Computed values

rev-vdW-DF2 predicts that *CH3CH2CH2CH → *CH3CH2CH2C + *H on Al3Ti(110) (Al-terminated) has a breaking C-H bond distance at the TS of 1.63 angstrom, an absolute value of the transition-state imaginary frequency, frozen slab of 775 1/cm, a Bader charge on the adsorbate in the transition state (net) of -2.08 e and a change in forward activation energy on including zero-point energy of -0.15 eV.
rev-vdW-DF2 predicts that the reaction Ru(CH3)Cp(CO)2* + O* → Ru(cyclo[CCHCHCHCH])(CH3)(CO)2* + OH* on Ru(0001) has a breaking C-H bond distance at the TS of 1.37 angstrom, a H–O distance in the transition state, forming bond of 1.26 angstrom, an absolute value of the transition-state imaginary frequency, frozen slab of 1256 1/cm, a Bader charge on the adsorbate in the transition state (net) of -1.63 e and a change in forward activation energy on including zero-point energy of -0.15 eV.